Simulation summary

ZnLa2VO6 [#148] by r2SCAN → net magnetic moment μ 0.10 μ_B/atom
Mg3MnFe2Pt6 [#65] by LDA (remark: not the ground state; doubtful: it includes the strain energy of another functional's geometry) → energy relative to the composition-weighted average of MgFePt2 and MgMnPt2 in their P4/mmm forms 14.55 meV atom⁻¹
ScInS2 [#160] by rev-vdW-DF2 → atomic volume 22.4 A^3/atom
In2GaAlAs4 [#115] by PBEsol → atomic volume 25.4 A^3/atom
InGeS3 [C2/m], -1% biaxial strain in the (001) plane by optB86b-vdW → calculated E_g (direct) 1.063 eV
HfSc3Ni2 [#42] by PBEsol → formation energy -0.28 eV atom⁻¹
HfCuZn6 [#123] by r2SCAN → volumetric mass density 9.059 g/cm3, nearest-neighbor distance averaged over all atoms 2.633 angstrom, lattice parameter a 4.106 angstrom, unit-cell parameter c 6.897 angstrom, mean bond length between the Hf site and its 12 nearest neighbours 2.825 angstrom
NaSr2InI4Br2 [#1] by HISS (remark: doubtful: it includes the strain energy of another functional's geometry) → energy relative to the composition-weighted average of NaSr2InBr6 and NaSr2InI6 in their R3 forms 6.889 meV atom⁻¹
SrAg3Ga2 [#191] by PET-OMAD-S (machine-learned potential) → atomic volume 20.1 A^3/atom
KAg2SbCl6 [R-3] by PET-MAD-S 1.6 (machine-learned potential) → lowest zone-centre optic mode frequency (negative when imaginary) 33.48 cm⁻¹
ScSb3Se4Te2 [Pm] by rev-vdW-DF2 → atomic volume 29.0 A^3/atom
C6N4 [#14] by rVV10 (remark: without LO-TO splitting) → highest-frequency Γ mode without LO–TO splitting 2253 cm⁻¹
KInO2 [#194] by r2SCAN+D3(BJ)-ATM → calculated bandgap 2.91 eV
K2TaSCl5 [#107] by PET-MAD-S 1.6+D3(BJ) (machine-learned potential) → formation energy -1.90 eV atom⁻¹
Ta2CB [#164] by HSEsol+SOC → density of electronic states g(E) within roughly 0.2 eV on either side of the Fermi level 0.373 states/eV per atom
hexagonal Sb2Te [P-3m1], +1.6% uniaxial strain along [1-100], other dimensions held by rVV10 → lowest zone-centre optic mode frequency (negative when imaginary) 23.18 cm⁻¹
CoRu3Pd4Si4 [I-42m] by PET-OMat-S (machine-learned potential) → atomic volume 14.3 A^3/atom
PtRhCu2 [#225] by WC → calculated bandgap 0.00 eV
VS2 [#160], -3.6% uniaxial strain along [1-100] by SCAN+rVV10 → density of electronic states g(E) within roughly 0.2 eV on either side of the Fermi level 0.184 states/eV per atom, avg. Fermi velocity v_F 1.651 10⁵ m/s, spin polarisation of the electronic states near the Fermi level -64.24 %, largest atomic spin magnetic moment 0.979 μ_B
NbTi3C2Si2 [#25] by optB86b-vdW (remark: doubtful: it includes the strain energy of another functional's geometry) → formation energy -0.32 eV atom⁻¹
VReAs [#129] by HSEsol → atomic volume 15.1 A^3/atom
YTiAl4 [#216] by r2SCAN → electron-phonon resistivity at 300 K 17.5 μΩ-cm
Ba2MnZn2Sb2O2 [#139] by HSE06 → formation energy -1.38 eV atom⁻¹
IrPt3Sn8 [#221] by HSE06 → bulk modulus B_0 111 GPa
CdAl2Te4 [#111] by PBEsol → elastic constant C13 22.78 GPa, elastic constant C33 43.39 GPa, elastic constant C44 19.82 GPa, ν_H 0.288, polycrystalline longitudinal sound velocity 3.308 km s⁻¹, shear sound speed (polycrystalline) 1.805 km s⁻¹
wolframite-type ScTaO4, +0.75% biaxial strain in the (010) plane by r2SCAN → lowest zone-centre optic mode frequency (negative when imaginary) 114.1 cm⁻¹
ordered Mg0.25Zn0.75Se [#215] by MACE-MPA-0+D3(BJ) (machine-learned potential) → lowest zone-centre optic mode frequency (negative when imaginary) 57.07 cm⁻¹
Cd2HgZnSe4 [#8] by r2SCAN (remark: without LO-TO splitting) → highest-frequency Γ mode without LO–TO splitting 205 cm⁻¹
ordered In0.5Ga1.5O3 [#8] by r2SCAN+rVV10 → formation energy -2.06 eV atom⁻¹
MoN2 [#194], at 2.5 GPa by GLLB-SC → calculated E_g (direct) 1.727 eV
Cs2GeCl5Br [I4mm] by r2SCAN → atomic volume 31.6 A^3/atom
In2SSe2 [#8] by vdW-DF3-opt1 → atomic volume 27.5 A^3/atom